Computed values

| formula | system | method | remark | reaction enthalpy at 298 K [eV] |
|---|---|---|---|---|
| reaction Mo(PhMe)2(g) + 7 HCHO(g) → Mo(s) + 7 C2H2(g) + 7 CO(g) + 8 H2(g) | - | ωB97M-V with measured sublimation enthalpies | this method missed its lab check | 14.35 |
| reaction Ru(acac)2(CO)2(g) + 2 SiH4(g) → Ru(s) + 2 SiH3OC(CH3)(CHC(CH3)(O))(g) + 1/4 Hacac(g) + 3/4 CO2(g) | Hacac: acetylacetone (enol), acac: acetylacetonate | ωB97M(2) with measured sublimation enthalpies | the same calculation in ωB97M-V missed its lab check | -0.92 |
| reaction Rh(CH2CHCH2)(CO)2(g) + 17/2 O3(g) → Rh(s) + 3 CO2(g) + 2 CO(g) + 17/2 O2(g) + 5/2 H2O(g) | - | CCSD(T) with measured sublimation enthalpies | - | -31.49 |